the TiIr3/diamond(001) interface was studied in r²SCAN, where its interfacial energy equals 3.96 J/m². the Sc3Si5/3C-SiC(001) interface was studied in r²SCAN, where its interfacial energy equals 1.95 J/m². the Re3B/ZnO(0001) interface was studied in r²SCAN, where its interfacial energy equals 2.62 J/m². the Hf3Si2/ZnSe(110) interface was studied in r²SCAN, where its interfacial energy equals 0.33 J/m². Within r²SCAN, the RhAs/ZnS(001) interface is found to have an interfacial energy of 1.27 J/m². Within r²SCAN, the TiNi/diamond(111) interface is found to have an interfacial energy of 2.63 J/m². Within r²SCAN, the VIr/InP(110) interface is found to have an interfacial energy of 0.98 J/m². Within r²SCAN, the NbB2/InP(110) interface is found to have an interfacial energy of 1.18 J/m². Within r²SCAN, MoB on InAlAs2(001) is found to have an interfacial energy of 2.10 J/m². Within r²SCAN, the CaSi/Cd2SeTe(110) interface is found to have an interfacial energy of -1.20 J/m². the NbAl3/InP(001) interface was studied in r²SCAN, where its interfacial energy equals 0.98 J/m². Within r²SCAN, WSi2 on H-terminated diamond(111) is found to have an interfacial energy of 1.41 J/m². the Ti2Pd3/3C-SiC(110) interface was studied in r²SCAN, where its interfacial energy equals 1.55 J/m². the NbPd3/4H-SiC(000-1) interface was studied in r²SCAN, where its interfacial energy equals 1.32 J/m². Within r²SCAN, the Pt/CdTe(001) interface is found to have an interfacial energy of 0.45 J/m². the Pt2Sn3/Ge(111) interface was studied in r²SCAN, where its interfacial energy equals 0.65 J/m². Within r²SCAN, the Rh2Sn/Si(001) interface is found to have an interfacial energy of -0.73 J/m². the Sc2Pt/H-terminated diamond(001) interface was studied in r²SCAN, where its interfacial energy equals 1.81 J/m². the GdSi/Si(001) interface, with segregated Ag was studied in r²SCAN, where its interfacial energy equals 0.78 J/m². Within r²SCAN, Ti3Sb on 3C-SiC(110) is found to have an interfacial energy of 0.86 J/m². Within r²SCAN, V3Ir on GaP(001) is found to have an interfacial energy of 0.91 J/m². Within r²SCAN, the V/AlSb(001) interface is found to have an interfacial energy of 0.53 J/m². the Ta/GaAs(110) interface was studied in r²SCAN, where its interfacial energy equals 0.08 J/m². Within r²SCAN, the Mo2N/InP(001) interface is found to have an interfacial energy of 0.69 J/m².